amorphous SiO2 with 4.1 OH per 100 Å² of surface, MoOF4 adsorbed on a full inhibitor layer of acetic acid (bound by AcOH + OH* → C2H3O2* + H2O; 3.4 per nm²), less one molecule per cell,, surface cell area 1.45 nm², p = 10 Pa
functional: transition-state theory on rev-vdW-DF2//r2SCAN+rVV10
remark: not checked against measurements; one patch of a glass that a learned potential made; the slab has a lower form; with estimated vibrations
log10 θ_mol,eq (fractional, non-reactive) at 400 °C: -7.6

bare Ru(0001) surface, RuO4 adsorbed on a full inhibitor layer of pivalic acid (bound by tBuCOOH → C5H9O2* + ½ H2; 3.8 per nm²), surface cell area 1.57 nm², p = 10 Pa
functional: transition-state theory on rev-vdW-DF2//r2SCAN+rVV10
remark: not checked against measurements; its electronic state is in doubt; the inhibitors move aside, over an unknown barrier; with estimated vibrations
log10 θ_mol,eq (fractional, non-reactive) at 250 °C: 0.0

amorphous Si3N4, surface groups: 4.3 NH2/nm² + 4.3 NH/nm², MoCl5 adsorbed on a full inhibitor layer of butylamine (bound by BuNH2 → C4H11N*; 1.7 per nm²), surface cell area 1.16 nm², p = 10 Pa
functional: transition-state theory on rev-vdW-DF2//r2SCAN+rVV10
remark: not checked against measurements; one patch of a glass that a learned potential made; the slab has a lower form; with estimated vibrations
log10 θ_mol,eq (fractional, non-reactive) at 400 °C: -0.6